rev-vdW-DF2 gives the H-elimination step cyclo[C(CH$_{2}$CH$_{3}$)CH$_{2}$CH$_{2}$CH$_{2}$CH$_{2}$]* → cyclo[C(CH$_{2}$CH$_{3}$)CH$_{2}$CH$_{2}$CH$_{2}$CH]* + H* on an Ru(10$\bar{1}$1) slab a d(C–H) at the transition state for the bond being cleaved of 1.44 Å, a ν$_{imag}$ of the transition state (magnitude, slab frozen) of 448 cm^-1, a Bader charge on the adsorbate in the transition state (net) of -0.13 e and a ZPE correction to the forward barrier of -0.08 eV.